{"formula": "2H-MoS2", "sg": "P63/mmc", "experiment": "formation enthalpy = -0.9539 eV/atom (single crystal, 298 K)", "xc": "r2SCAN+rVV10", "ΔEf [eV per atom]": -0.99}
{"formula": "BaAg2Al2", "sg": "I4/mmm", "xc": "DFT (PBE)", "ΔEf [eV per atom]": -0.23}